Simulation summary

With HSE06 on r2SCAN geometries, we obtain for an In atom (bonded to 4 O; to 5 O without the defect; 2.75 Å from the defect) at two interstitial H from a split H2 (charge 0; as one H on metal and a hydroxyl; the metals nearest to either H are In at 1.8 Å, Ga at 2.6 Å, In at 2.7 Å, In at 2.7 Å and In at 2.8 Å) in amorphous In-Ga oxide (In:Ga = 2:1) (remark: such values missed their lab check, which had only other elements; a learned potential made the glass) an indium-115 quadrupolar coupling C_Q of -318 MHz.

With LAK on r2SCAN geometries, we obtain for an O atom (bonded to 3 Ga; 3.11 Å from the defect) at an O vacancy with two H 2.7 and 4.2 Å away (charge +2; as one H on metal and a hydroxyl; the missing O was bonded to 3 Ga; the metals nearest to the vacant site are Ga at 2.0 Å, Ga at 2.1 Å, Ga at 2.4 Å, Ga at 2.8 Å and Ga at 3.4 Å) in Ga-Zn-O in the amorphous phase (Ga:Zn at. ratio 5:1) (remark: such values missed their lab check; a learned potential made the glass) a ¹⁷O NMR quadrupolar coupling parameter C_Q of 6.23 MHz.

Calculations on a Zn atom (with a share of the trapped electrons; neighbours O at 2.01, 2.03 and 2.04 Å; nearest metal Zn at 2.66 Å; 1.55 Å from the defect) at an O vacancy (charge 0; the missing O was bonded to 2 In and 2 Zn; nearest metals Zn at 1.6 Å, Zn at 1.7 Å, In at 2.0 Å, In at 2.3 Å and Ga at 3.3 Å) in amorphous indium gallium zinc oxide with an atomic ratio of In:Ga:Zn = 5:1:3 with r2SCAN (remark: a learned potential made the glass; the structure isn't a minimum in HSE06) yield an increase in s-electron count within the atomic sphere relative to the same atom without the defect of 0.05.

With r2SCAN, we obtain for C on Zn's site in ZnTe (F-43m) (neutral) an onsite force constant Φii of the carbon atom along any direction of 6.0 eV/Å².

With HSE06 on r2SCAN geometries, we obtain for an In atom (bonded to 5 O; 3.57 Å from the defect) at interstitial H (charge -1; as H on metal; nearest metals Ga at 1.8 Å, In at 1.9 Å, Zn at 3.0 Å, In at 3.4 Å and In at 3.4 Å) in amorphous indium gallium zinc oxide with an atomic ratio of In:Ga:Zn = 3:1:1 (remark: such values missed their lab check, which had only other elements; a learned potential made the glass; usually not the lowest form at this charge) an indium-115 quadrupolar coupling C_Q of -231 MHz.

Calculations on the Sc_Hf-Si_Hf complex in m-HfO2 (charge -2, C1 symmetry, atom: the defect's Si, with 3 O as neighbours) with r2SCAN yield a largest principal self-force constant with all other atoms frozen of 33.9 eV/Å², a self-force constant along the middle principal axis with the rest of the lattice frozen of 28.4 eV/Å² and a lowest eigenvalue of the single-atom Hessian (all other atoms frozen) of 20.2 eV/Å².

With r2SCAN+rVV10//rev-vdW-DF2, we obtain for the MoSi2(110) surface step SiHCH3(a) → SiCH3(a) + H(a) (tetragonal phase, Mo/Si-terminated) (remark: not checked against measurements) a ΔE_rxn (species adsorbed separately) of 0.18 eV.

Calculations on the aqueous equilibrium [TaO(OH)4(H2O)]⁻ + C4H6O5 ⇌ [Ta(C4H3O5)(OH)3]⁻ + 3 H2O (ligand, in any protonation state: L-malate) with PBE0-D3(BJ)/SMD//B3LYP-D4 with 12 explicit outer waters (remark: not checked against measurements, and ωB97M-V/SMD's mean absolute error on binding constants is 2.5 log units) yield a logarithmic equilibrium constant log K at 25 °C of 14.8.

With HSE06-D3(BJ)//r2SCAN+rVV10, we obtain for the reaction Zn* + 2 Cl* + 2 PEt3(g) → Zn vacancy + ZnCl2(PEt3)2(g) at a top Zn atom (originally bonded to 4 Cl) on (100) crystal face of the δ form of ZnCl2 (A = 1.82 nm² per surface cell) (remark: not checked against measurements) an overall reaction energy per atom removed of 0.18 eV.

Calculations on C on N's site next to S on N's site in wurtzite AlN (P63mc) (charge +1, spin 1/2, about Cs symmetry, nucleus: Al with 4 N at 1.88 to 1.90 Å, 4.76 Å from the atom with the most spin, mean of 2 alike) with HSE06 (remark: the isotropic part lacks core polarization) yield an a_iso(²⁷Al) of 3.74 MHz and a ²⁷Al anisotropic hyperfine constant b (A∥ = a + 2b) of 1.02 MHz.

With ωB97M-V/SMD//B3LYP-D4 with no outer waters, we obtain for the aqueous equilibrium [Ce(H2O)8]³⁺ + C8H4O4²⁻ ⇌ [Ce(C8H4O4)(H2O)8]⁺ (ligand, in any protonation state: phthalate) (remark: this method missed its lab check; the method's mean absolute error on like measurements is 9.3 log units) a lg K for complex formation at 25 °C of 12.2 and a standard Gibbs energy of reaction (ΔrG°) at 25 °C of -69.5 kJ mol⁻¹.

Calculations on Co_Al in rhombohedral LaAlO3 (R-3c) (ground-state configuration in each charge state) with HSE06 (remark: rough, as the host's stress is far from linear; the supercell may bias an open shell's anisotropy; a doubtful electronic state; not checked against measurements) yield a lowest principal elastic dipole moment at charge +1 and EF = Ev (positive sign: defect expands the lattice) of -1.4 eV, a median eigenvalue of Pij for q = +1 and EF = Ev (positive = lattice expansion) of -0.5 eV and an elastic dipole tensor, max. principal value (q = +1, EF at VBM, > 0 for expansion) of -0.5 eV.